Simulation summary

Compound & Symmetry & Case & lab value & Functional & Remark & Result \\
\hline
Hf$_3$Ti$_2$CN$_4$ & R3m, no. 160 & - & - & PBE & - & enthalpy of formation -1.6 eV/atom \\
K$_5$RbS$_6$ & Amm2, no. 38 & - & - & PBE & - & enthalpy of formation -0.9 eV/atom \\
MoSi2-type Hf2Cu & I4/mmm & +1.2% uniaxial strain along [001] & - & PBEsol & - & ⟨ε$_⊥$⟩ -0.418 % \\
LaYSc$_2$O$_6$ & R32, no. 155 & under 2 GPa & - & PBE & - & volume change -1.318 % \\
Nb6AlSiC4 & P-6m2 & - & - & r2SCAN & - & density of states within about 0.4 eV of the Fermi energy 0.363 states/eV per atom \\
ordered SnS$_{1.75}$Se$_{0.25}$ & Pm, no. 6 & -1.5% [100] uniaxial strain & - & PBE+D3(BJ) & - & maximum first-shell Sn–neighbour separation r$_{max}$ 2.692 Å; ⟨ε$_⊥$⟩ 0.414 % \\
CuMn$_4$O$_8$ & R$\bar{3}$m, no. 166 & - & - & PBEsol & - & largest atomic spin magnetic moment 2.773 Bohr magnetons \\
Al$_2$CoCu & P4/mmm, no. 123 & - & - & PBE & - & density of states within about 0.2 eV of the Fermi energy 0.483 states/eV per atom; average Fermi velocity 4.375 10⁵ m/s \\
K2Te & Fm-3m & - & - & r2SCAN+D3(BJ) & without LO-TO splitting & top zone-centre optical mode 113 1/cm \\
PtMg$_2$ & Fm$\bar{3}$m, no. 225 & - & - & PBE & - & compression modulus 70 GPa \\
Al$_3$PAs$_2$ & I$\bar{4}$m2, no. 119 & - & - & LDA & - & calculated electronic band gap 1.4 eV \\
Zn4InScO7 & P63/mmc & - & - & r2SCAN & - & enthalpy of formation -2.0 eV/atom \\
wurtzite aluminum antimonide & P6$_3$mc, no. 186 & - & AlSb (sphalerite, F-43m): band gap 1.6 eV (298 K) & HSE06@PBE & - & calculated electronic band gap 1.5 eV \\
ordered ReS1.5Se0.5 & No. 8 & - & - & PBE+D3(BJ) & - & mean Re-site bond distance (CN = 6) 2.438 Å \\
ordered Hf$_{0.25}$Zr$_{0.75}$Se$_2$ & P1, no. 1 & - & - & MACE-MPA-0 (machine-learned potential) & - & enthalpy of formation -1.2 eV/atom \\
PbSnNF & - & two-dimensional (2D) nanosheet, biaxial strain ε$_∥$ = -2.4% & - & PBE & doubtful & valence band maximum below the vacuum level 5.2 eV \\